Computed values

| Compound | Symmetry | Functional | Electron effective mass [electron masses] |
|---|---|---|---|
| KNaCmNbO5 | P4/nmm | DFT-r2SCAN | 1.10 |
| Na2SrP2S6·8H2O | C2/c | r²SCAN+rVV10 | 1.20 |
| Rb6MnS4 | P63mc | r²SCAN+rVV10 | 0.50 |
| C12H18MoS6 | P-1 | r²SCAN+rVV10 | 5.20 |
| Ag2Cr3NbS8 | P2221 | DFT-r2SCAN | 0.97 |
| Ba2YFeO5 | Cmc21 | r²SCAN+U | 23.00 |
| LiPuO2(PO4) | P-1 | DFT-r2SCAN | 19.00 |
| AlVCl6 | C2/c | r²SCAN+U+rVV10 | 17.00 |
| CaIrO4 | Pc | DFT-r2SCAN | 2.10 |
| C28H28N4O2S2 | P-1 | r²SCAN+rVV10 | 31.00 |
| C7H15NO4 | P21 | r²SCAN+rVV10 | 25.00 |
| NaSn2VCl8 | P2/m | r²SCAN+U+rVV10 | 6.80 |
| C10H6N2O2 | P-1 | r²SCAN+rVV10 | 2.40 |
| KFeGe2O6 | C2/c | r²SCAN+U | 44.00 |
| RbEuMnO3 | Cmcm | r²SCAN+U | 13.00 |
| RbZnBP2O8 | P-1 | DFT-r2SCAN | 0.57 |
| K3Np2PuSe6 | C2/m | r²SCAN+rVV10 | 11.00 |
| HfCl2F2 | P2/c | r²SCAN+rVV10 | 2.70 |
| CaCuPdF6 | P42nm | DFT-r2SCAN | 4.80 |
| ordered Rb0.4K0.6F | C2/m | DFT-r2SCAN | 0.55 |
| RbDy2CuS4 | Cmcm | DFT-r2SCAN | 0.64 |
| AcGeIrO6 | P-31c | DFT-r2SCAN | 38.00 |
| RbK2GdF6 | C2/m | DFT-r2SCAN | 0.60 |
| CsFeInCl6 | C2 | r²SCAN+U+rVV10 | 10.00 |
| Na4OAt2 | I4/mmm | r²SCAN+rVV10 | 0.23 |
| CsLaSnBr6 | P312 | r²SCAN+rVV10 | 29.00 |
| RbCuMnS2 | I-4m2 | DFT-r2SCAN | 0.91 |
| K4H3Br | P-3m1 | r²SCAN+rVV10 | 0.56 |
| LiNdBe2H8 | P-3 | DFT-r2SCAN | 0.76 |
| Zn2Ni3O8 | P63mc | r²SCAN+U | 1.20 |
| Fr2FeS2 | Ibam | r²SCAN+rVV10 | 1.10 |
| K3ReO4 | I-42m | DFT-r2SCAN | 4.20 |